At the r2SCAN+rVV10 level, the reaction Ge-Ge + H2S → Ge-SH + H-Ge of one molecule with one Ge-Ge bond in amorphous-phase GeSe (single reaction site chosen for low E_TS, 2.59 Å bond, first shell of attacked Ge: 3 Se and 1 Ge, of leaving Ge: 2 Se and 2 Ge, θ at the leaving atom = 95°, 100° and 168° relative to the bond) (remark: a learned potential made the glass; other bonds change too) shows a zero-point energy correction to the reaction energy (relative to the free gas and the empty glass) of 0.04 eV.

At the r2SCAN+rVV10 level, the etch step *ZrBr + HBr(g) → *ZrBr-Br + H (on 1 O), where Br is shared with Zr (HBr splitting its H-Br bond; once the site has reacted with 1 HBr) on bare m-ZrO2(-111) surface (in-plane supercell area: 1.33 nm2) (remark: other bonds change too; the product isn't quite the equation's) shows a ΔE_ZPE for the reaction, from isolated reactants to product of 0.14 eV.

At the r2SCAN+rVV10 level, the ligand transfer F* + SiCl2(CH3)2 → Cl* + SiFCl(CH3)2, which hands Cl to a top Li atom (originally bonded to 5 F) on (100)-oriented LiF surface (in-plane supercell area: 1.18 nm2) (remark: the product has a lower form) shows a zero-point energy correction to the reaction energy, from separated reactants to separated products of 0.04 eV.

At the r2SCAN+rVV10 level, the etch step (*O)2TiF2 + HF(g) + H2O(g) → (*O)TiF3 + *OH + H2O(g) (HF breaking the Ti-O back bond, with H2O as the proton's relay; once the site has reacted with 1 HF; Ti in place of the reacting Si atom; the site also has a dative bond to *OH) on (101)-oriented α-cristobalite SiO2 with 4.9 single surface silanol groups per square nanometer (lateral cell size: 1.63 nm²) (remark: the path runs on past a lower adduct) shows a zero-point energy correction to the reaction energy from separated reactants to separated products of 0.10 eV.